Simulation summary

We ran r2SCAN+rVV10 on monoclinic CuAuBr₄ (C2/c) and found that its Cu 3d electron count per atom (filled states) is 9.7, its mean energy of the filled copper 3d states measured from the valence band edge is -1.02 eV, its Au 5d electron count per atom (filled states) is 9.3, its mean energy of the filled gold 5d states measured from the valence band edge is -4.39 eV, its Br 4p electron count per atom (filled states) is 5.3 and its mean energy of the filled bromine 4p states measured from the valence band edge is -2.94 eV.
We ran r2SCAN+U on CuNi2IrO6 (P1) and found that its O 2p electron count per atom (filled states) is 5.0 and its mean energy of the filled oxygen 2p states measured from the valence band edge is -3.84 eV.
When tetragonal Cs₄Zr₆BBr₁₇ (P4̄2₁m) is calculated with r2SCAN+rVV10, the Cs 5p electron count per atom (filled states) is 6.0, the mean energy of the filled cesium 5p states measured from the valence band edge is -8.58 eV, the Zr 4d electron count per atom (filled states) is 2.9, the B 2p electron count per atom (filled states) is 2.6, the mean energy of the filled boron 2p states measured from the valence band edge is -1.97 eV and the Br 4p electron count per atom (filled states) is 5.4.
When monoclinic CuZn₃W₄O₁₆ (P2) is calculated with r2SCAN+U, the O 2p electron count per atom (filled states) is 4.9 and the mean energy of the filled oxygen 2p states measured from the valence band edge is -2.95 eV.